formula, case, method, remark, result
pair of neutral He and Ta atoms in vacuum, "lowest electronic state found, relative to the separated-atom limit", scalar-relativistic CCSD(T), "not checked against measurements; lacks spin-orbit coupling, which matters here", V(r = 0.6 Å) 139.7 eV; V(r = 0.7 Å) 83.34 eV; V(r = 0.8 Å) 51.90 eV; V(r = 0.9 Å) 33.15 eV; V(r = 1 Å) 21.21 eV; V(r = 1.1 Å) 13.51 eV
pair of neutral Sc and Kr atoms in vacuum, "lowest electronic state found, relative to the separated-atom limit", scalar-relativistic CCSD(T), not checked against measurements, V(r = 0.9 Å) 205.3 eV; V(r = 1 Å) 136.0 eV; V(r = 1.1 Å) 93.12 eV; V(r = 1.2 Å) 65.05 eV; V(r = 1.3 Å) 45.32 eV; V(r = 1.4 Å) 31.91 eV
pair of neutral La and Tl atoms in vacuum, "lowest electronic state found, relative to the separated-atom limit", scalar-relativistic Hartree-Fock, "not checked against measurements; lacks spin-orbit coupling, which matters here", V(r = 1.2 Å) 163.6 eV; V(r = 1.3 Å) 111.1 eV; V(r = 1.4 Å) 77.07 eV; V(r = 1.5 Å) 54.25 eV; V(r = 1.6 Å) 38.57 eV; V(r = 1.8 Å) 19.82 eV
an isolated pair of neutral Na and Se atoms, "lowest electronic state found, relative to the separate atoms", scalar-relativistic CCSD(T), not checked against measurements, V(r = 0.5 Å) 763.5 eV; V(r = 0.6 Å) 449.0 eV; V(r = 0.7 Å) 264.9 eV; V(r = 0.8 Å) 156.6 eV; V(r = 0.9 Å) 95.35 eV; V(r = 1 Å) 60.29 eV